- GaInPAs in R3m: PW91 formation energy -0.3 eV per atom
- In4Se3S in P3m1, bromine substituting for sulfur (Br_{S}), 1 in 4: PBE+D3(BJ) lattice constant a 4.031 angstrom, unit-cell edge length c 16.48 angstrom, mean dopant–neighbour distance over the 3 closest atoms 2.889 angstrom, volume change per atom 1.586 %